Simulation summary

A surface Mg atom (bonded to 4 O, and to F of the adsorbate; 0.1 Å below the adsorbate-free surface's top heavy atom; one of 2 alike) beside the adsorbed product of the step WF6 → WF5* + F* on clean (100) surface of MgO (θ = 0.71 nm⁻²) was studied in r2SCAN on r2SCAN+rVV10 geometries (remark: the product may have lower forms), where its Bader charge on Mg in the ground state equals 1.68 e and its Mg Bader charge (core-hole state, incl. hole charge) equals 2.27 e. Within DFT (r2SCAN), magnesium diffusing by the vacancy mechanism in RuTi (Pm-3m) (replacing ruthenium, with a ruthenium-site vacancy as its partner) is found to have a QB(Mg, TS) from Bader charge analysis of 1.48 e, a Mg magnetic moment at the saddle point of 0 μB, a V_rel (saddle point) of 6.6 Å3, a d_min(Mg-Ti) at the TS of 2.70 Å and a d_min(Mg-Ru) at the TS of 2.98 Å.